Relaxed structures from a DFT study of an O vacancy near the interface of amorphous La2O3 on amorphous SiO2

They can include metastable forms and reference structures, such as a clean host or a free molecule. Learned potentials proposed many of the starting structures, and made any amorphous part.

A periodic cell (La36O124Si35), relaxed in r2SCAN:
195
Lattice="11 0 0 0 11 0 0 0 26.0342" pbc="T T T"
Si 1.413 3.83 0.057
La 4.962 10.236 0.113
O 5.703 7.893 0.227
La 1.38 0.766 0.465
O 1.03 8.051 0.452
O 7.425 10.823 0.681
O 10.034 0.293 0.841
La 8.736 2.955 0.771
O 2.749 3.225 0.817
O 0.157 3.345 0.963
La 10.444 6.228 0.999
O 3.095 10.465 1.143
La 2.966 6.851 1.392
O 6.335 3.115 1.529
O 8.718 4.837 2.332
La 7.356 8.484 2.335
O 5.447 10.111 2.4
O 9.7 7.988 2.538
O 1.106 5.809 2.696
O 8.823 1.882 2.793
O 1.331 0.771 2.927
O 4.194 5.48 2.866
La 6.621 1.046 3.205
La 6.461 4.788 3.192
La 2.526 3.618 3.258
O 2.814 8.167 3.448
La 10.149 10.907 3.353
O 4.283 2.006 3.538
La 3.258 10.618 3.522
O 7.988 10.017 3.917
O 6.512 7.228 4.111
La 0.369 7.458 4.186
La 9.74 3.649 4.288
O 7.011 3.194 4.828
La 4.073 6.914 4.945
O 0.962 3.244 4.961
O 9.844 1.374 5.214
O 0.353 9.66 5.275
O 6.119 0.427 5.539
O 3.546 4.583 5.455
O 10.218 5.635 5.608
La 4.749 2.524 5.786
La 7.261 8.919 5.924
O 3.26 0.643 5.959
O 1.936 7.128 6.085
La 0.959 1.031 6.291
La 8.097 1.352 6.594
La 1.472 4.893 6.71
O 5.117 8.318 6.768
O 9.081 8.244 7.42
La 0.651 8.536 7.424
O 8.765 3.363 7.662
La 8.939 5.87 7.704
La 4.663 10.515 7.651
O 7.236 10.427 7.808
O 1.368 2.755 7.922
O 10.259 0.607 7.992
O 5.161 2.131 8.159
O 6.519 5.503 8.25
O 2.27 9.92 8.272
O 0.172 6.21 8.381
O 2.989 5.275 8.83
La 4.745 6.863 8.969
La 6.906 3.439 9.186
La 9.056 10.074 9.165
La 10.393 2.701 9.361
La 3.157 2.956 9.377
O 4.782 9.293 9.803
O 8.534 1.5 10.109
O 8.866 4.791 10.105
O 0.091 8.847 10.352
La 1.114 6.042 10.461
La 2.393 9.817 10.57
O 1.13 3.701 10.699
O 2.618 1.215 10.901
O 2.985 7.362 11.035
O 5.993 6.684 11.073
O 8.333 9.866 11.406
O 6.479 2.962 11.52
O 3.99 3.983 11.597
La 6.191 8.97 11.609
La 7.957 5.452 12.076
La 8.125 1.217 12.265
O 5.814 0.153 12.502
Si 5.282 3.489 12.46
La 1.961 2.639 12.564
O 10.614 6.415 12.633
La 10.148 8.86 12.577
O 10.852 1.634 12.745
La 4.076 6.299 12.775
O 1.46 9.668 12.912
O 8.689 3.481 13.226
O 1.845 5.138 13.218
O 5.826 4.76 13.284
O 8.059 7.646 13.327
O 4.639 2.326 13.457
Si 4.97 0.743 13.72
Si 0.493 5.765 13.839
O 5.543 7.903 13.831
O 3.512 0.058 13.937
O 9.573 10.768 13.955
Si 10.61 0.961 14.209
Si 2.099 10.29 14.237
Si 6.998 7.855 14.545
Si 9.362 3.613 14.676
O 10.616 4.664 14.66
O 1.079 0.453 14.816
O 0.909 6.966 14.92
O 5.945 0.653 15.018
O 9.952 2.159 15.155
O 2.45 9.07 15.269
O 7.251 9.301 15.263
O 3.468 6.502 15.439
O 8.2 4.201 15.673
O 7.258 6.711 15.695
Si 2.185 7.544 15.732
Si 6.617 10.568 16.017
O 5.566 4.846 16.234
Si 7.164 5.239 16.366
Si 4.162 5.534 16.613
O 7.785 0.306 16.853
O 3.029 4.429 16.975
O 5.411 10.088 16.984
O 2.061 7.578 17.349
O 0.976 2.895 17.748
O 4.4 6.521 17.876
O 7.569 5.207 17.96
Si 8.284 1.167 18.111
O 9.892 1.359 18.11
O 7.563 2.616 18.159
Si 2.379 3.564 18.182
Si 3.257 7.523 18.461
O 3.454 2.418 18.555
Si 5.184 9.887 18.561
Si 10.745 2.576 18.76
O 3.895 8.955 18.77
O 9.756 3.866 18.874
Si 8.129 3.972 18.86
O 6.551 9.226 19.163
O 4.872 0.304 19.282
O 7.905 0.44 19.496
O 1.973 4.472 19.468
Si 3.777 1.383 19.759
O 2.701 6.932 19.83
Si 7.619 9.993 20.117
O 2.427 0.613 20.212
O 0.317 2.179 20.234
O 9.042 9.249 20.346
O 7.636 4.027 20.402
Si 2.477 5.528 20.581
O 4.375 2.261 20.981
Si 1.109 1.03 21.076
O 3.861 4.914 21.148
O 0.097 10.787 21.211
O 0.284 8.18 21.323
Si 10.263 9.427 21.422
O 6.819 10.213 21.494
O 1.448 5.886 21.789
Si 4.408 3.595 21.895
Si 7.482 3.744 21.984
Si 1.3 7.425 22.336
O 2.817 8.055 22.291
O 5.91 3.875 22.376
O 1.661 1.557 22.503
O 7.975 2.25 22.451
O 8.277 4.866 22.814
O 9.556 9.459 22.868
Si 6.272 10.075 22.969
O 4.724 9.642 23.138
O 3.518 3.344 23.227
Si 3.867 8.295 23.477
O 6.349 0.511 23.715
O 4.923 7.114 23.749
Si 2.479 2.175 23.768
O 7.145 8.989 23.783
Si 7.577 1.594 23.898
O 8.976 7.091 23.934
O 0.824 7.641 23.862
Si 8.731 8.665 23.987
Si 8.367 5.611 24.248
O 8.802 0.78 24.614
O 1.342 2.923 24.687
O 3.375 1.283 24.764
O 0.99 10.188 24.824
O 7.071 2.724 24.893
O 6.891 5.835 24.902
O 3.079 8.537 24.893
Si 1.37 8.678 25.052
Si 5.531 6.66 25.213
O 9.273 4.899 25.337
O 9.1 9.215 25.464
La 4.935 3.326 25.79
O 1.49 5.406 25.922
O 4.526 5.591 25.872
Si 8.845 10.772 25.947

A periodic cell (La72O247Si70, charge +2), relaxed in HSE06:
389
Lattice="11 11 0 -11 11 0 0 0 26.0342" pbc="T T T"
Si 1.313 3.762 0.034
La -6.062 10.272 0.087
La 4.802 10.296 0.133
Si 1.278 14.855 0.055
O -5.164 8.007 0.173
O 5.545 7.95 0.271
O 1.015 7.957 0.414
La -9.764 11.758 0.392
La 1.294 11.803 0.395
O 0.967 19.099 0.39
O 7.302 10.641 0.594
La -2.416 2.858 0.749
O -3.63 11.006 0.738
O 2.644 3.203 0.835
O 9.854 11.325 0.813
La -2.365 14.029 0.783
O 2.711 14.427 0.763
O 0.032 3.258 0.889
La -0.648 6.133 0.911
O -1.021 11.312 0.948
O 0.097 14.187 0.946
La -0.813 17.501 0.889
O -7.928 10.624 1.045
O 2.889 10.4 1.142
La 2.883 6.715 1.342
O 6.071 14.125 1.423
La 2.72 17.72 1.373
O -4.735 14.135 1.551
O -2.361 4.743 2.192
O -2.294 15.988 2.244
La -3.583 8.582 2.337
La 7.152 8.676 2.415
O -5.612 10.176 2.401
O -1.407 7.736 2.485
O 5.247 10.352 2.476
O -1.523 19.289 2.519
O 0.66 16.808 2.647
O 1.016 5.717 2.671
O -9.867 11.672 2.814
O 8.467 12.87 2.841
O 4.174 5.388 2.894
O -2.283 13.121 2.943
La -4.62 4.898 3.04
O 1.512 12.135 2.979
O 3.941 16.57 3.044
La -4.475 12.072 3.15
La 2.854 14.452 3.172
La -4.503 15.793 3.208
La 2.511 3.652 3.265
La 9.933 10.925 3.282
O 2.591 19.223 3.257
O 2.821 7.999 3.35
La -7.887 10.657 3.354
La -0.805 11.237 3.403
La 6.361 12.199 3.437
La 2.908 10.297 3.49
O -6.808 12.955 3.567
O -4.624 7.276 3.841
O -2.875 10.161 3.938
La -0.69 15.089 3.869
O 4.843 14.004 4.04
La -1.305 3.78 4.145
O 6.477 7.169 4.074
La 0.301 7.423 4.105
La 0.381 18.654 4.12
O 7.71 10.13 4.178
O 0.683 9.744 4.631
La -6.867 7.221 4.804
La 4.094 6.783 4.937
O -1.069 1.531 5.027
O 1.009 3.314 4.98
O -3.553 4.094 4.957
O -4.302 14.341 5.005
O 1.474 14.618 4.988
O -0.843 12.773 5.214
O 0.072 20.721 5.208
O -4.852 11.498 5.548
O -0.721 16.712 5.513
O 3.563 4.556 5.563
O -0.748 5.674 5.595
O -7.93 11.446 5.794
O 6.138 12.243 5.813
La -6.381 13.434 5.795
O 1.945 7.151 5.991
La 7.374 8.593 5.984
O 1.878 18.422 5.974
La -3.702 9.361 6.058
O 3.051 10.883 6.078
La 0.892 1.165 6.179
La 1.175 12.524 6.193
La 5.557 14.53 6.241
La -2.864 12.919 6.268
O 4.094 16.428 6.314
La 8.36 12.198 6.551
La 1.404 4.962 6.715
O -5.771 8.382 6.743
O 5.278 8.071 6.777
La 1.759 16.232 6.785
La 1.659 9.258 6.959
La 0.461 19.759 7.384
La -2.167 5.766 7.462
O -2.276 8.181 7.538
La -6.787 10.36 7.486
O 7.317 10.378 7.53
O -1.992 19.102 7.616
O -2.314 3.19 7.739
La 5.003 10.797 7.662
O -2.077 14.432 7.731
O 0.211 10.91 7.79
O -3.239 11.025 7.81
O 10.275 11.19 7.822
La -1.751 16.783 7.754
O 1.396 2.761 7.906
O 1.262 14.01 7.947
O -4.551 5.058 8.085
O -6.122 12.765 8.187
O 5.015 13.154 8.342
O 0.344 17.442 8.294
O -8.735 9.746 8.403
O -0.16 5.384 8.581
La -6.125 6.573 8.592
O 3.155 9.343 8.714
O 2.895 5.532 8.882
La -1.448 9.91 9.044
O 2.987 16.366 9.006
La 4.6 7.423 9.105
La 8.879 10.043 9.297
La -0.535 2.999 9.365
La -7.826 14.115 9.358
La 7.011 14.125 9.436
La -0.672 13.938 9.517
La 3.062 14.003 9.461
La -4.537 11.916 9.602
O 5.776 9.398 9.693
O -5.756 9.937 9.719
O 8.727 12.426 10.143
O -1.614 16.121 10.075
O -2.367 4.508 10.34
O -2.043 12.244 10.271
La 1.201 6.161 10.386
O 0.293 8.78 10.548
La 1.079 17.187 10.488
O 0.025 19.944 10.507
O 1.224 3.809 10.716
La -8.716 9.874 10.706
O 1.113 14.835 10.799
O -5.009 6.62 10.932
La 2.46 9.93 10.926
O -8.319 12.309 10.857
O 2.418 12.284 10.901
O 6.129 6.756 11.038
O 3.248 7.56 11.15
O -2.559 9.684 11.226
O 2.98 18.578 11.156
O -4.479 13.692 11.291
La -4.662 8.83 11.525
O -6.906 14.947 11.528
O 8.39 9.981 11.649
O 4.11 14.83 11.558
O 6.485 13.473 11.707
La 6.278 9.015 11.814
La -2.959 16.497 11.917
La -3.024 5.411 12.215
Si -5.572 14.364 12.261
O 4.597 10.609 12.436
O -4.985 11.103 12.4
La -2.619 12.19 12.419
La 8.5 12.269 12.376
La 2.091 2.695 12.543
Si 5.316 14.25 12.495
O -0.341 6.386 12.603
La -0.813 8.816 12.633
La 1.938 13.721 12.642
La 4.162 17.212 12.609
O -0.298 17.436 12.676
La -0.813 19.865 12.739
La 4.257 6.216 12.76
O 0.017 1.656 12.866
O -9.538 9.731 12.989
O -4.951 15.623 13.04
O 1.949 5.193 13.146
O 0.024 12.537 13.062
O -2.182 14.489 13.142
O 1.432 9.772 13.159
O 5.909 15.562 13.213
O 1.945 16.165 13.222
O -2.178 3.48 13.314
O -2.884 7.663 13.317
O -6.238 13.245 13.312
O -2.862 18.55 13.368
O 4.517 13.163 13.452
Si -5.885 11.674 13.602
O -5.383 7.765 13.734
Si 4.605 11.542 13.726
Si 0.582 5.765 13.787
O -7.326 10.943 13.811
Si 0.58 16.754 13.855
O 5.646 7.726 13.95
O -1.521 10.755 13.991
O 9.787 10.798 14.106
Si -0.17 0.985 14.345
Si -8.757 10.279 14.266
Si -3.972 7.809 14.524
O 3.217 11.322 14.54
Si -0.44 11.862 14.463
Si 7.111 7.76 14.62
Si 1.962 10.28 14.586
O 6.006 11.334 14.567
Si -1.591 14.612 14.639
O -0.264 15.576 14.619
O -0.233 4.659 14.656
Si -1.483 3.623 14.752
O 0.947 6.97 14.864
O -9.681 11.496 14.904
O -4.943 11.61 14.922
O 0.977 17.938 14.949
O -0.865 2.19 15.245
O -1.188 13.131 15.222
O -8.425 9.024 15.25
O -3.79 9.232 15.277
O 7.38 9.233 15.285
O 0.776 11.164 15.3
O 3.489 6.421 15.415
O 2.492 8.991 15.424
O 3.549 17.448 15.417
O -3.67 6.652 15.638
O -2.755 15.225 15.6
O -2.662 4.204 15.729
Si 2.284 18.501 15.718
Si 2.208 7.444 15.751
O -3.606 17.699 15.813
Si 6.661 10.554 15.852
Si -4.346 10.551 15.996
O -5.375 15.838 16.149
O 5.646 15.808 16.214
Si -3.762 5.214 16.373
Si -3.781 16.202 16.377
Si 4.202 5.463 16.581
O 7.74 11.488 16.619
Si 4.232 16.483 16.595
O -3.154 11.258 16.82
O 3.098 4.326 16.919
O 5.45 10.207 16.861
O -5.57 10.166 16.972
O 3.108 15.368 16.958
O 2.136 18.533 17.328
O 2.046 7.362 17.359
O 0.968 2.901 17.721
O 0.972 13.912 17.717
O 4.431 6.425 17.858
O 4.463 17.472 17.856
O -3.395 5.225 17.967
Si 8.25 12.189 17.986
O -3.418 16.122 17.967
O -1.14 1.371 18.05
Si -2.668 12.119 18.084
O -1.065 12.325 18.088
O -3.407 13.556 18.144
Si 2.382 3.549 18.15
O 7.548 13.636 18.163
Si 2.389 14.545 18.156
Si 3.291 7.447 18.412
Si 5.175 9.875 18.414
Si 3.329 18.485 18.436
O 3.893 8.92 18.516
Si -5.8 9.899 18.539
O -7.582 13.391 18.58
O 3.4 13.359 18.568
Si -0.264 2.562 18.723
O -7.059 8.93 18.71
Si -0.231 13.548 18.745
O -1.242 3.851 18.881
Si -2.861 3.979 18.866
O -1.24 14.812 18.908
Si -2.863 14.9 18.877
O 6.512 9.158 19.023
O -4.443 9.225 19.146
O 4.822 11.235 19.218
O -6.138 11.29 19.285
O 7.843 11.341 19.288
O 1.989 4.535 19.379
O 1.981 15.49 19.412
O -3.04 11.397 19.468
Si 3.749 12.309 19.744
O 2.813 6.959 19.845
Si -7.248 12.347 19.764
O 2.788 17.918 19.819
Si 7.59 9.919 19.973
Si -3.392 9.984 20.119
O 0.325 2.151 20.182
O 9.032 9.217 20.228
O -8.587 11.558 20.206
O 0.357 13.138 20.207
O 2.421 11.537 20.256
O -3.37 4.064 20.396
O -2.003 9.214 20.423
O -3.38 14.963 20.408
Si 2.501 5.539 20.535
Si 2.496 16.515 20.542
Si -9.911 11.998 21.039
O -6.667 13.213 20.998
O 4.376 13.188 20.956
O 3.853 4.873 21.103
Si 1.094 11.985 21.082
O 3.847 15.844 21.119
O 0.058 21.772 21.14
O 0.051 10.772 21.249
O 0.289 19.174 21.25
O 0.268 8.167 21.308
Si -0.759 20.401 21.317
O 6.799 10.126 21.36
Si -0.759 9.398 21.462
O -4.231 10.275 21.462
O 1.462 5.892 21.735
O 1.471 16.899 21.744
Si 4.397 14.527 21.85
Si -6.635 14.565 21.877
Si -3.532 3.793 21.972
Si -3.567 14.727 21.99
Si 1.3 7.418 22.304
O 2.799 8.073 22.262
Si 1.307 18.44 22.273
O 2.821 19.078 22.264
O -5.137 14.831 22.367
O 5.886 14.825 22.358
O -9.374 12.526 22.473
O 1.618 12.53 22.518
O -3.048 13.26 22.503
O 8.023 13.331 22.456
O -2.82 4.983 22.79
Si 6.263 10.058 22.849
O -2.823 15.882 22.819
O -1.473 20.428 22.757
O -1.409 9.383 22.938
Si -4.724 10.058 22.944
O 4.715 9.648 23.067
O -6.274 9.652 23.148
O 3.505 14.292 23.194
O -7.556 14.36 23.196
Si 3.835 8.336 23.447
Si -7.155 8.319 23.468
O 6.329 11.526 23.517
O -3.86 8.906 23.661
O 7.136 8.996 23.697
Si -8.557 13.161 23.728
O -6.13 7.124 23.792
O 4.859 7.145 23.778
O 0.83 7.628 23.832
O -4.587 11.443 23.775
Si 7.534 12.585 23.825
Si 2.426 13.179 23.762
O 0.824 18.657 23.798
Si -3.453 12.621 23.946
O -2.018 18.085 23.883
Si -2.285 19.659 23.891
Si -2.305 8.662 24.047
O -2.064 7.085 24.203
Si -2.696 16.646 24.232
Si -2.728 5.591 24.284
O 8.703 11.733 24.576
O 1.291 2.861 24.666
O -2.186 11.918 24.714
O -7.629 12.313 24.725
O 1.303 13.958 24.671
O 3.034 8.636 24.843
O -10.065 10.204 24.758
O 3.285 12.294 24.803
O -4.229 5.763 24.915
O -7.958 8.58 24.871
O 0.861 10.156 24.89
O -4.041 13.731 24.919
O 6.982 13.656 24.861
O -4.12 16.988 24.938
Si 1.331 8.659 25.045
Si 1.339 19.704 24.985
Si 5.471 6.718 25.24
O -1.856 4.768 25.31
Si -5.486 6.744 25.259
O -1.819 15.923 25.341
O 9.11 9.191 25.369
O -2.055 9.325 25.502
La 4.907 14.475 25.606
La -6.17 14.311 25.809
O 1.4 5.331 25.888
O 4.517 5.584 25.871
Si 8.731 10.707 25.888
O 1.2 16.43 25.937
Si -2.216 10.873 26.008
O 4.498 16.75 26.021

A periodic cell (La72O247Si70, charge +1, net moment 1 μB), relaxed in HSE06:
389
Lattice="11 11 0 -11 11 0 0 0 26.0342" pbc="T T T"
Si 1.32 3.735 0.049
La -6.124 10.329 0.052
La 4.772 10.284 0.136
O 1.452 16.455 0.141
O -5.447 7.973 0.173
Si 1.397 14.867 0.194
O 5.559 7.962 0.259
O 1.006 7.96 0.389
La -9.787 11.699 0.401
O 0.931 19.092 0.351
La 1.286 11.815 0.468
O 7.278 10.688 0.599
La -2.41 2.881 0.743
O -3.65 10.931 0.709
O 2.659 3.174 0.835
O 9.84 11.319 0.821
La -2.347 14.034 0.798
O 0.043 3.223 0.9
La -0.649 6.173 0.917
O -1.05 11.348 0.921
O 0.082 14.288 0.942
O -8.029 10.379 1.028
O 2.728 14.254 0.958
La -0.685 17.377 1.028
O 2.863 10.332 1.134
La 2.871 6.739 1.343
La 2.953 18.098 1.252
O 6.208 14.179 1.432
O -4.737 14.159 1.567
O -2.326 4.781 2.201
La -3.644 8.619 2.342
O -2.329 15.968 2.294
La 7.182 8.676 2.397
O -5.667 10.243 2.352
O -1.451 7.799 2.484
O 5.216 10.379 2.45
O -1.478 19.238 2.558
O 0.987 5.728 2.667
O -9.872 11.656 2.787
O 4.117 16.819 2.839
O 4.166 5.396 2.86
O 1.323 11.915 2.898
O 8.478 12.892 2.851
O -2.272 13.09 2.89
O 0.641 16.686 2.883
La -4.559 4.924 3.055
La -4.481 12.096 3.192
La -4.524 15.796 3.248
La 2.499 3.665 3.267
La 9.925 10.92 3.306
O 2.588 19.258 3.321
O 2.787 7.995 3.361
La -7.894 10.675 3.369
La -0.866 11.165 3.401
La 6.326 12.236 3.35
La 2.857 14.911 3.355
La 2.862 10.3 3.485
O -6.843 12.958 3.567
O -2.985 10.157 3.895
O 4.897 14.136 3.892
O 6.435 7.189 4.014
La -0.813 15.037 3.997
La -1.267 3.778 4.127
La 0.273 7.422 4.131
O -4.566 7.531 4.118
O 7.71 10.121 4.135
La 0.35 18.641 4.197
O 0.642 9.69 4.718
La 4.082 6.803 4.932
La -6.936 7.222 4.864
O -4.321 14.147 4.924
O -1.062 1.531 5.027
O 0.993 3.306 4.972
O -3.544 4.157 4.999
O 1.275 14.491 5
O -1.022 12.608 5.284
O 0.08 20.732 5.268
O 3.536 4.538 5.499
O -0.753 5.662 5.579
O -4.966 11.353 5.591
O -0.754 16.737 5.61
O 6.039 12.313 5.707
O 3.727 16.082 5.654
O -7.947 11.456 5.792
La -6.423 13.438 5.798
O 1.93 7.131 5.998
La 7.317 8.543 5.971
La -3.811 9.185 5.954
O 1.872 18.403 6.048
O 2.969 10.947 6.062
La 0.855 1.109 6.228
La 1.044 12.458 6.222
La 5.468 14.57 6.195
La -2.966 12.825 6.413
La 8.284 12.282 6.469
O 5.111 8.4 6.608
La 1.386 4.942 6.704
La 1.606 16.175 6.775
O -5.871 8.291 6.861
La 1.692 9.225 6.975
La -2.227 5.732 7.41
La -6.758 10.38 7.441
O 7.265 10.44 7.382
O -2.337 8.126 7.494
La 4.949 10.815 7.493
La 0.453 19.721 7.484
O -1.968 19.199 7.643
O -2.389 3.228 7.739
O -1.96 14.416 7.678
O 0.184 10.8 7.837
O 10.165 11.354 7.847
La -1.891 16.788 7.792
O 1.412 2.752 7.9
O -3.369 10.961 7.926
O 1.251 13.952 7.971
O -4.706 5.127 8.068
O -6.112 12.741 8.208
O 5.009 13.19 8.285
O 0.295 17.435 8.347
O -8.752 9.86 8.398
O -0.191 5.354 8.551
O 3.24 9.407 8.734
O 3.034 16.35 8.838
O 2.868 5.536 8.872
La -6.155 6.712 8.899
La -1.527 9.842 9.005
La 4.692 7.441 9.08
La 8.666 10.069 9.186
La -0.575 2.949 9.306
La -7.815 14.129 9.345
La 3.064 14.004 9.424
La 6.946 14.187 9.427
La -0.683 13.96 9.539
O 6.069 9.282 9.631
La -4.627 11.855 9.702
O -5.908 9.843 9.835
O 8.645 12.461 10.133
O -1.694 16.077 10.098
O -2.388 4.529 10.333
La 1.187 6.133 10.343
O -2.085 12.258 10.277
O 0.289 8.724 10.539
La 1.109 17.248 10.476
O 0.288 19.709 10.544
O 1.207 3.766 10.686
La -8.515 9.861 10.678
O 1.14 14.859 10.793
La 2.441 9.92 10.893
O -8.225 12.302 10.873
O 2.434 12.284 10.897
O -4.912 6.601 11.024
O 3.214 18.448 11.023
O 6.098 6.744 11.111
O 3.292 7.59 11.098
O -2.572 9.663 11.23
O -4.482 13.689 11.333
O 4.142 14.848 11.541
O -6.907 14.949 11.541
La -4.641 8.822 11.631
O 8.467 9.95 11.587
O 6.491 13.469 11.705
La 6.347 8.994 11.822
La -2.984 16.479 11.933
La -2.974 5.402 12.227
La 8.504 12.245 12.338
Si -5.582 14.366 12.29
O 4.652 10.603 12.384
O -4.977 11.118 12.407
La -2.595 12.212 12.419
La 2.084 2.692 12.517
Si 5.326 14.242 12.491
O -0.377 6.365 12.62
La -0.801 8.805 12.616
La 1.948 13.721 12.609
La 4.267 6.24 12.728
La 4.202 17.175 12.702
O -0.253 17.419 12.69
La -0.726 19.841 12.665
O 0.022 1.62 12.839
O -9.423 9.689 12.958
O 0.033 12.53 13.05
O 1.941 5.201 13.102
O 1.442 9.738 13.148
O -4.963 15.62 13.077
O -2.165 14.489 13.169
O 5.916 15.539 13.243
O -2.165 3.443 13.311
O -2.876 7.688 13.346
O -6.246 13.247 13.345
O 1.992 16.16 13.261
O 4.515 13.146 13.43
O -2.838 18.579 13.357
Si -5.856 11.688 13.628
Si 4.631 11.521 13.685
Si 0.581 5.744 13.776
O -5.364 7.775 13.811
O -7.263 10.916 13.875
Si 0.613 16.739 13.874
O 5.671 7.727 13.963
O -1.499 10.743 13.991
O 9.824 10.742 14.081
Si -0.154 0.944 14.316
Si -8.711 10.256 14.265
O 3.256 11.265 14.507
O 6.031 11.322 14.538
Si -0.415 11.849 14.454
O -0.202 4.609 14.641
Si -3.937 7.816 14.574
Si 7.141 7.765 14.619
Si 1.984 10.249 14.568
O -0.229 15.559 14.635
Si -1.461 3.581 14.743
Si -1.56 14.6 14.66
O 0.952 6.933 14.869
O -9.658 11.468 14.871
O -4.867 11.628 14.917
O 1.001 17.919 14.976
O -0.846 2.145 15.23
O -1.15 13.115 15.231
O -8.41 9.009 15.274
O -3.752 9.234 15.338
O 7.393 9.229 15.313
O 0.813 11.155 15.28
O 3.502 6.395 15.409
O 2.494 8.96 15.419
O 3.577 17.44 15.439
O -2.714 15.209 15.636
O -2.629 4.184 15.727
O -3.618 6.643 15.66
Si 2.216 7.411 15.748
Si 2.305 18.487 15.741
Si 6.673 10.562 15.843
O -3.56 17.688 15.796
Si -4.307 10.576 16.017
O -5.339 15.833 16.158
O 5.685 15.805 16.225
Si -3.719 5.2 16.378
Si -3.746 16.203 16.384
Si 4.232 5.449 16.574
O 7.752 11.506 16.603
Si 4.265 16.467 16.609
O 3.135 4.306 16.924
O 5.453 10.243 16.853
O -3.13 11.281 16.861
O -5.562 10.219 16.967
O 3.144 15.344 16.955
O 2.06 7.33 17.359
O 2.163 18.513 17.351
O 1.011 2.864 17.725
O 0.984 13.907 17.728
O 4.458 6.419 17.846
O 4.492 17.45 17.875
O -3.342 5.229 17.966
Si 8.267 12.194 17.974
O -3.39 16.151 17.978
O -1.12 1.357 18.058
Si -2.661 12.148 18.129
Si 2.413 3.54 18.156
O -1.056 12.338 18.155
O -3.388 13.589 18.172
O 7.585 13.65 18.156
Si 2.403 14.544 18.156
Si 3.311 7.431 18.402
Si 5.168 9.882 18.398
Si 3.365 18.474 18.448
O 3.895 8.914 18.485
Si -5.776 9.911 18.529
O -7.545 13.399 18.613
O 3.403 13.362 18.598
Si -0.229 2.542 18.723
O -7.02 8.923 18.693
Si -0.211 13.571 18.778
O -1.19 3.845 18.864
Si -2.808 3.983 18.862
O -1.214 14.842 18.923
Si -2.838 14.936 18.898
O 6.506 9.165 19.006
O -4.405 9.24 19.107
O 4.804 11.224 19.224
O -6.118 11.282 19.307
O 7.828 11.355 19.27
O 1.995 4.541 19.366
O 1.987 15.523 19.381
O -3.071 11.438 19.511
O 2.859 6.943 19.844
Si -7.223 12.342 19.789
Si 3.76 12.313 19.773
O 2.836 17.923 19.84
Si 7.573 9.936 19.96
Si -3.377 9.991 20.111
O 0.35 2.142 20.191
O 9.017 9.241 20.215
O -8.565 11.551 20.215
O 0.389 13.189 20.242
O 2.434 11.567 20.322
O -3.3 4.079 20.392
O -1.962 9.257 20.375
O -3.348 15.007 20.429
Si 2.492 5.536 20.537
Si 2.502 16.516 20.538
Si -9.89 11.986 21.05
O -6.638 13.196 21.031
O 4.423 13.185 20.966
Si 1.106 12.036 21.137
O 3.826 15.819 21.129
O 0.073 21.764 21.137
O 3.802 4.836 21.156
O 0.24 19.164 21.224
O 0.285 8.223 21.294
O 6.777 10.149 21.341
O 0.054 10.83 21.283
Si -0.78 20.414 21.31
Si -0.749 9.446 21.451
O -4.222 10.189 21.464
O 1.431 5.921 21.707
O 1.453 16.901 21.717
Si -6.625 14.546 21.914
Si 4.43 14.526 21.861
Si -3.498 3.82 21.966
Si -3.552 14.75 22.008
O 2.809 8.073 22.244
Si 1.267 18.439 22.242
O 2.764 19.116 22.226
Si 1.299 7.447 22.288
O 5.921 14.875 22.311
O -5.127 14.873 22.363
O -9.345 12.504 22.485
O -3.063 13.267 22.499
O 8.042 13.359 22.463
O 1.613 12.592 22.577
O -1.497 20.462 22.746
O -2.797 5.009 22.789
Si 6.24 10.1 22.832
O -1.451 9.423 22.901
Si -4.737 10.046 22.948
O -2.791 15.868 22.865
O 4.693 9.684 23.041
O -6.296 9.654 23.13
O 3.581 14.272 23.222
O -7.5 14.291 23.256
Si -7.193 8.324 23.42
Si 3.839 8.356 23.43
O 6.317 11.572 23.486
O -6.16 7.126 23.698
O -3.877 8.927 23.728
O 7.108 9.047 23.689
O -4.625 11.46 23.726
O 4.884 7.182 23.757
O 0.829 7.66 23.812
Si 7.516 12.626 23.827
Si -8.539 13.11 23.765
Si 2.466 13.21 23.814
O -2.073 18.123 23.833
O 0.775 18.627 23.766
Si 8.683 8.695 23.882
Si -3.477 12.618 23.936
Si -2.296 8.681 24.034
O -2.01 7.111 24.136
Si -2.707 5.64 24.273
Si -2.687 16.681 24.257
O 8.681 11.781 24.593
O 1.306 2.829 24.678
O -10.115 10.191 24.705
O -2.22 11.888 24.683
O 1.428 14.065 24.747
O -8.013 8.552 24.819
O 3.034 8.64 24.826
O -7.646 12.229 24.771
O 3.312 12.293 24.839
O 6.948 13.699 24.85
O -4.186 5.902 24.907
O 0.87 10.183 24.886
O -4.056 13.717 24.925
O -4.136 16.968 24.939
Si 1.279 19.691 24.938
Si 1.33 8.687 25.033
Si -5.555 6.721 25.175
Si 5.471 6.737 25.226
O -1.86 4.812 25.317
O 9.072 9.226 25.358
O -1.789 16.006 25.379
O -2.009 9.312 25.492
La 4.86 14.398 25.714
O 4.486 5.622 25.841
La -6.153 14.367 25.846
O 1.398 5.306 25.904
Si 8.705 10.736 25.889
O 4.443 16.66 25.85
Si -2.226 10.86 25.991
